With r²SCAN on r²SCAN+rVV10 geometries, we obtain for a free-standing (001) slab of monoclinic (P21/c) ZrO2 with 6 cation layers (2×1 cell, bare faces, 2 scandium in place of zirconium and 1 oxygen vacancy per 54 Å² cell, dopants in the first cation layer from the surface) (remark: the same calculation in r2SCAN+rVV10 missed its lab check; the doped film is only metastable with the dopants in the middle; includes a rearrangement of a face with the dopants in the middle) a segregation energy from the film's middle (negative if favorable) of -0.669 eV per Sc.
Calculations on a free-standing (001) slab of monoclinic (P21/c) HfO2 with 6 cation layers (unpassivated slab, 2×1 in-plane supercell, 2 Sc in place of Hf and 1 missing O per 53 Å², dopants in the second cation plane) with one-shot HSE06 on r²SCAN+rVV10 orbitals and geometries (remark: the same calculation in r2SCAN+rVV10 missed its lab check) yield a segregation energy from the film's middle (negative if favorable) of -0.105 eV per Sc.